- clean bixbyite Y2O3(111) surface, surface Y atom (bonded to 5 O, and to S of the adsorbate; 0.9 Å below the adsorbate-free surface's top heavy atom; one of 3 alike) beside reacted EtSH (split into C2H5S (on Y) and H (on O)), coverage 0.52 per nm²: r2SCAN ΔSCF on r2SCAN+rVV10 geometries (remark: its lab check passed, but had no case like this; its calibration, in a metal, may not carry over; other products may be lower; less sure for a transition metal in a compound) Y 3d5/2 BE (vs. E_vac of the adsorbate-free surface, one-point calibration to experiment) 160.90 eV